Formula, Case, Theory, Remark, std dev of initial-state ΔBE(O 1s) over atomic sites [eV], Lowest initial-state O 1s BE shift relative to the site average [eV], Maximum initial-state O 1s binding-energy shift relative to the mean over these atoms [eV]
a-In-Zn-O (cation ratio In:Zn = 1:1), "90 O atoms, quenched, defect-free, sample ID 5", DFT-r2SCAN, not checked against measurements; a learned potential made the glass, 0.26, -0.72, 0.54